Computed values

Formula & Space group & Case & Theory & Remark & Result \\
\hline
Al-terminated CsCl-type RhAl(100) with a flat, clean surface & - & primitive surface cell & r2SCAN + Boltzmann transport & this method missed its lab check on pure metals & non-specularity 1 − p of electron scattering (0 if specular) 0.038; excess resistivity × film thickness per surface, thick-film limit 1.58 μΩ cm nm; unrelaxed 1 − p, with p the Fuchs specularity parameter (0 for specular reflection) 0.039; thickness-normalised excess resistivity Δρ·d for one surface of a thick film, 100% diffuse scattering 41.83 μΩ cm nm \\
rutile GeO$_2$ & - & F replacing O, net charge +1 e & r²SCAN & - & on-site force constant of F along the softest direction 5.4 eV/Å²; on-site force constant of F along the intermediate principal axis 8.4 eV/Å²; on-site force constant of F along the stiffest direction 13.7 eV/Å² \\
monoclinic HfO$_2$ (P21/c) with uncompensated O vacancies on 1.56% of O sites & - & clamping: polar-phase (001) plane at 0% biaxial strain, orientation: lowest in energy for this phase, cell: Hf$_{32}$O$_{63}$ & GGA-PBEsol & not checked against measurements & ⟨ε^S⟩, static relative permittivity 18.3; clamped static out-of-plane κ for the long axis along the film normal and the 2-fold axis in the film plane 15.2; mean electronic dielectric constant 5.15; minimum principal static dielectric constant (clamped, constant strain) 14.8; middle principal static relative permittivity at fixed strain 19.5; greatest principal value of the static relative permittivity tensor at zero strain change 20.6 \\
gas-phase ion-pair formation e⁻ + Ta(NMe2)2 → Ta(NMe2)⁺ + NMe2⁻ + e⁻ & - & - & r2SCAN-D4//ωB97X-D3(BJ) & not checked against measurements; a ground state's spin is unsure & minimum energy thermochemically required for the reaction at 0 K 9.66 eV \\
Co-doped (11-23)[1-100] symmetric tilt GB in hcp Ru & - & 0.83 nm² per solute atom & GGA-PBEsol & only its sign in r2SCAN was checked against measurements & ΔW$_{sep}$ per solute atom (Rice-Wang), as-cleaved solute site, negative for embrittlement -0.15 eV \\
the aqueous cleavage of the Si-H bond of Si(GeH3)2(OH)-H (a cluster model of SiGe) by F⁻ & - & 3 further explicit waters, etchant at 1 mol/L, associative path & PBE0-D3(BJ)/SMD//B3LYP-D4 & this method missed its lab check & ΔG(separated reactants → reactant complex) at 25 °C 16.0 kJ mol⁻¹; relative Gibbs energy of TS1 (Si-F formation, 25 °C, separated reactants taken as zero) 43.6 kJ mol⁻¹; Gibbs free energy of the first intermediate (adduct) relative to the separated reactants at 25 °C 32.3 kJ mol⁻¹; ΔG(separated reactants → Int2) at 25 °C, with the bond cleaved and a new substituent on the central atom 85.1 kJ mol⁻¹; product-complex free energy at 25 °C, referenced to the free reactants -36.8 kJ mol⁻¹ \\
gas-phase dipolar dissociation e⁻ + GaH$_3$(PH$_3$) → GaH$_3$⁻ + PH$_3$⁺ + e⁻ & - & - & ωB97M-V//ωB97X-D3(BJ) & not checked against measurements & minimum energy thermochemically required for the reaction at 0 K 10.02 eV \\
a-InGaZnO$_4$ (cooling rate 270 K/ps) & - & In atom (bonded to 5 O; 3.46 Å from the defect) at interstitial H (charge +1; as a hydroxyl; nearest metals Zn at 2.6 Å, Zn at 2.6 Å, Zn at 2.7 Å, In at 2.9 Å and Ga at 3.1 Å) & LAK on r2SCAN geometries & such values missed their lab check, which had only other elements; a learned potential made the glass & C_Q (e²qQ/h) of ¹¹⁵In 233 MHz \\
w-AlN with a 180° domain wall on (11-20) & - & armchair-type inversion domain boundary, (0001) biaxial strain +2% & r²SCAN & not checked against measurements & domain wall energy 256.8 mJ/m²; domain-wall motion barrier per unit wall area 249.4 mJ/m²; ΔP between the adjacent domains 251.0 μC/cm2 \\
clean Rh(111) & - & reaction HfCl4 → HfCl3* + Cl* (dissociative adsorption), lateral cell area of 0.99 nm² & transition-state theory on r2SCAN+rVV10 & this method missed its lab check on barriers; r2SCAN+rVV10's magnetism here may be an artefact & log10(k/s⁻¹) from the adsorbed state at 100 °C 10.5; log10(k/s⁻¹) from the adsorbed state at 200 °C 10.9; log10(k/s⁻¹) from the adsorbed state at 300 °C 11.2; log10(k/s⁻¹) from the adsorbed state at 400 °C 11.4 \\
SiN adsorbed on Al-terminated Al3Ti(110) & - & - & RPBE//rev-vdW-DF2 & the same calculation in rev-vdW-DF2 missed its lab check & ΔE$_{form}$ with NH$_3$, SiH$_4$ and H$_2$ gases as the energy reference -0.10 eV \\
amorphous multicomponent oxide with In, Ga and Zn cations in a mole ratio of 2:1:2 & - & O atom (bonded to 1 In, 1 Ga and 2 Zn; to 1 In, 1 Ga and 3 Zn without the defect; 3.38 Å from the defect) at an O vacancy (charge 0; the missing O was bonded to 1 In and 2 Ga; nearest metals Ga at 1.6 Å, Ga at 1.6 Å, In at 2.7 Å, Ga at 3.2 Å and Zn at 3.3 Å) & r²SCAN & not checked against measurements; a learned potential made the glass; with the core hole its sign may differ & initial-state ΔBE(O 1s) vs. the O mean in the defect-free film -0.44 eV; initial-state O 1s core-level binding energy shift relative to the same atom in the defect-free structure 0.08 eV \\
4H-SiC & P6$_3$mc, #186 & O replacing C neighboring a vacancy on the Si sublattice, 4H polytype, charge +1, spin 3/2, on the hexagonal site of C and the quasi-cubic site of Si, about Cs symmetry, nucleus: C with 3 Si at 1.84 to 1.85 Å, with the most spin, mean of 3 alike & DD-PBE0 on HSE06 geometries & a state with opposed spins is lower; not HSE06's ground state & isotropic ¹³C hyperfine coupling constant 31.5 MHz; dipolar ¹³C hyperfine coupling constant T (A∥ = a$_{iso}$ + 2T) 20.9 MHz; spin density integrated over the atom's Voronoi cell 0.744 electrons \\
clean W(110) & - & bis(tert-butylimido)bis(dimethylamido)molybdenum adsorbed on a full inhibitor layer of trimethoxy(propyl)silane (bound by Si(nPr)(OMe)3 → SiC5H13O2* + CH2O* + ½ H2; 2.0 per nm²), less one molecule per cell,, slab cell with a surface area of 1.48 nm² & rev-vdW-DF2//r2SCAN+rVV10 & not checked against measurements; the reference layer relaxed to a lower form & adsorption energy for molecular (undissociated) adsorption, negative if favorable -1.35 eV \\
electron-induced heterolysis CH3CHFCH3 → CH3CHF⁺ + CH3⁻ in the gas phase & - & parent molecule: 2-fluoropropane & ωB97M-V//ωB97X-D3(BJ) & not checked against measurements & minimum energy thermochemically required for the reaction at 0 K 11.61 eV \\
Hf$_2$PdSb$_3$ & P-4m2, #115 & crystal structure from r2SCAN & LAK & - & mean Fermi velocity v$_F$ 6.41 ×10⁵ m/s \\